Calculated properties

CaMg3O4 (Pmmm) by r²SCAN => high-frequency relative permittivity 3.23, ionic dielectric constant 13.4, refraction index 1.80, Δn 0.016, below-gap reflectance 0.081, electronic contribution to the polarizability 8.57 Å³ per formula unit
trizinc diarsenate (Zn3(AsO4)2) (P21/c, no. 14) by r²SCAN => high-frequency relative permittivity 3.17, ionic dielectric constant 6.88, refraction index 1.78, Δn 0.061, below-gap reflectance 0.079, electronic contribution to the polarizability 17.2 Å³ per formula unit
CrSnF4 (C2/c, no. 15) by r2SCAN+U and HSE06 (remark: has imaginary modes) => high-frequency relative permittivity 3.01, refraction index 1.74, Δn 0.039, below-gap reflectance 0.072, electronic contribution to the polarizability 8.41 Å³ per formula unit, highest longitudinal-optic (LO) polar mode frequency 515 cm^-1
Sc3AlO6 (Cmc21, no. 36) by r²SCAN => high-frequency relative permittivity 4.18, ionic dielectric constant 12.2, refraction index 2.04, Δn 0.032, below-gap reflectance 0.118, electronic contribution to the polarizability 13.3 Å³ per formula unit
RbSm2CuS4 (Cmcm, no. 63) by r²SCAN => high-frequency relative permittivity 5.88, ionic dielectric constant 8.08, refraction index 2.43, Δn 0.239, below-gap reflectance 0.173, electronic contribution to the polarizability 29.0 Å³ per formula unit
GeAsP (C2, no. 5) by r2SCAN and r2SCAN+rVV10 => high-frequency relative permittivity 8.82, ionic dielectric constant 0.75, refraction index 2.97, Δn 0.225, below-gap reflectance 0.246, electronic contribution to the polarizability 13.1 Å³ per formula unit
neodymium metaphosphate (NdP3O9) (C2221, no. 20) by r²SCAN => high-frequency relative permittivity 2.66, ionic dielectric constant 4.12, refraction index 1.63, Δn 0.054, below-gap reflectance 0.057, electronic contribution to the polarizability 14.9 Å³ per formula unit
BaLaCuTe3 (Pnma, no. 62) by HSE06 => high-frequency relative permittivity 7.32, refraction index 2.71, Δn 0.153, below-gap reflectance 0.212, electronic contribution to the polarizability 32.2 Å³ per formula unit
RbAuBr3 (C2/m) by HSE06 => high-frequency relative permittivity 7.33, refraction index 2.71, Δn 1.291, below-gap reflectance 0.212, electronic contribution to the polarizability 26.3 Å³ per formula unit
Ba4MnSn3O12 (Im-3m) by HSE06 => high-frequency relative permittivity 4.80, refraction index 2.19, Δn 0.000, below-gap reflectance 0.139, electronic contribution to the polarizability 36.2 Å³ per formula unit
Sr2MnTiO6 (Fm-3m, no. 225) by r2SCAN+U and HSE06 => high-frequency relative permittivity 5.79, ionic dielectric constant 51.1, refraction index 2.41, Δn 0.000, below-gap reflectance 0.170, electronic contribution to the polarizability 16.8 Å³ per formula unit
Ba3SrCo4O12 (Pmm2, no. 25) by r2SCAN+U and HSE06 (remark: has imaginary modes) => high-frequency relative permittivity 5.18, refraction index 2.28, Δn 0.707, below-gap reflectance 0.152, electronic contribution to the polarizability 36.0 Å³ per formula unit, highest longitudinal-optic (LO) polar mode frequency 696 cm^-1
BaMn(BO3)2 (R-3) by HSE06 => high-frequency relative permittivity 3.95, refraction index 1.99, Δn 0.283, below-gap reflectance 0.109, electronic contribution to the polarizability 13.9 Å³ per formula unit
Ba3CrTa2O9 (C2/m) by r2SCAN+U and HSE06 => high-frequency relative permittivity 4.43, ionic dielectric constant 24.7, refraction index 2.11, Δn 0.035, below-gap reflectance 0.127, electronic contribution to the polarizability 26.7 Å³ per formula unit
barium ferroniobate (Ba2FeNbO6) (Fm-3m, no. 225) by r2SCAN+U and HSE06 => high-frequency relative permittivity 5.06, ionic dielectric constant 59.4, refraction index 2.25, Δn 0.000, below-gap reflectance 0.148, electronic contribution to the polarizability 18.4 Å³ per formula unit
BaTiGeO5 (C2/c, no. 15) by HSE06 => high-frequency relative permittivity 4.13, refraction index 2.03, Δn 0.187, below-gap reflectance 0.116, electronic contribution to the polarizability 13.3 Å³ per formula unit
SrCuTeF (P4/nmm, no. 129) by r²SCAN (remark: has imaginary modes) => high-frequency relative permittivity 6.04, ionic dielectric constant 6.39, refraction index 2.46, Δn 0.443, below-gap reflectance 0.178, electronic contribution to the polarizability 12.4 Å³ per formula unit
Cu2InAlSe2S2 (P1, no. 1) by HSE06 => high-frequency relative permittivity 6.67, refraction index 2.58, Δn 0.039, below-gap reflectance 0.195, electronic contribution to the polarizability 26.6 Å³ per formula unit
iron(III) arsenate (FeAsO4) (Imma, no. 74) by r2SCAN+U and HSE06 => high-frequency relative permittivity 3.57, ionic dielectric constant 6.58, refraction index 1.89, Δn 0.117, below-gap reflectance 0.095, electronic contribution to the polarizability 8.83 Å³ per formula unit
Ca2LaAgS4 (P2/m) by r²SCAN (remark: has imaginary modes) => high-frequency relative permittivity 5.54, refraction index 2.35, Δn 0.053, below-gap reflectance 0.163, electronic contribution to the polarizability 27.1 Å³ per formula unit, highest longitudinal-optic (LO) polar mode frequency 340 cm^-1
BaLa2Ge2S8 (Cc, no. 9) by HSE06 => high-frequency relative permittivity 5.00, refraction index 2.24, Δn 0.060, below-gap reflectance 0.146, electronic contribution to the polarizability 45.7 Å³ per formula unit
ZnBeTe2 (P-4m2, no. 115) by HSE06 => high-frequency relative permittivity 7.08, refraction index 2.66, Δn 0.012, below-gap reflectance 0.206, electronic contribution to the polarizability 16.1 Å³ per formula unit
Sr2NbVO6 (C2/m) by r2SCAN+U and HSE06 => high-frequency relative permittivity 4.97, ionic dielectric constant 23.4, refraction index 2.23, Δn 0.026, below-gap reflectance 0.145, electronic contribution to the polarizability 16.9 Å³ per formula unit
CaCuScSe3 (P21/m, no. 11) by HSE06 => high-frequency relative permittivity 7.02, refraction index 2.65, Δn 0.249, below-gap reflectance 0.204, electronic contribution to the polarizability 21.1 Å³ per formula unit